DFT results

Within PBEsol ΔSCF on r²SCAN+rVV10 geometries, a C atom (in C3H5O2; bonded to 2 O and C) of reacted EtCOOH (split into C3H5O2 (on Si) and H (on O)) on dehydrated amorphous SiO2 with strained, exposed Si sites and 1.4 free OH/nm² (surface coverage 0.69 nm⁻²) (remark: its lab check passed, but had no case like this; one small patch, and a learned potential made the glass; the surface is metastable, as it has a lower form; other products may be lower; less sure, as electrons probably drifted into a level that the hole pulls down) is found to have a core-level C 1s binding energy (from the vacuum level of the adsorbate-free surface, calibrated to one measured line) of 294.81 eV.

Within r²SCAN ΔSCF on r²SCAN+rVV10 geometries, a C atom (bonded to 3 H and C; one of 6 alike) of gaseous triisobutylaluminium (Al(iBu)3) (isolated-molecule calculation) (remark: its lab check passed, but lacked some of these elements) is found to have a core-level C 1s binding energy (from the vacuum level, calibrated to one measured line) of 290.12 eV, a core-level C 1s binding-energy shift (relative to C bonded to 4 H in gaseous CH4) of -0.73 eV, an initial-state part of the C 1s shift (relative to C bonded to 4 H in gaseous CH4) of 0.08 eV and a final-state (screening) part of the C 1s shift (relative to C bonded to 4 H in gaseous CH4) of -0.81 eV.